DFT results

With r2SCAN+rVV10, we obtain for Ba$_2$Ag$_2$PbBi$_2$Mg$_2$Te$_6$ (R$\bar{3}$m) a volumetric mass density of 6.28 g/cm^3, a formation energy with respect to competing phases of 75 meV atom⁻¹, a cohesive energy of the solid of 3.37 eV per atom and a DOS at E$_F$ of 0.01 per eV per atom.